Calculations on Cs2Mg2PtTiSb2O12 (space group P312) with HSE06 hybrid DFT yield a computed band gap of 3.8 eV.
Calculations on Rb2ZnI4 (space group P21/m) with r2SCAN meta-GGA yield a hole self-trapping energy of 0.52 eV and a depth of the self-trapped hole's level of 1.88 eV.
With r2SCAN+rVV10, we obtain for PdRuSbTe3 (space group P21) a volume of 23 Å³ per atom.
Calculations on Ti5Re2O14 (space group P21/c) with r2SCAN meta-GGA yield a density of 6.24 g/cm³, a cohesive energy of 6.53 eV/atom and a states at Fermi level of 0.165 per eV per atom.